Computed values

formula	symmetry	theory	result
Ca2Pt2Zn15	R-3m	DFT (r2SCAN)	imaginary dielectric function ε2 (interband only) at 3 eV 11; imaginary dielectric function ε2 (interband only) at 5 eV 5.4
NbWCr4	F-43m	DFT (r2SCAN)	imaginary dielectric function ε2 (interband only) at 0.5 eV 76; imaginary dielectric function ε2 (interband only) at 0.75 eV 43; imaginary dielectric function ε2 (interband only) at 1 eV 36; imaginary dielectric function ε2 (interband only) at 1.25 eV 36; imaginary dielectric function ε2 (interband only) at 1.5 eV 36; imaginary dielectric function ε2 (interband only) at 2 eV 43